First-principles data

dolomite CaMg(CO3)2 in R-3
functional: DFT (r2SCAN)
high-frequency dielectric constant ε_∞ (r2SCAN): 2.67

fergusonite holmium orthotantalate in C2/c, no. 15
functional: hybrid DFT (HSE06)
remark: 4f levels left out
calculated minimum direct energy gap: 5.91 eV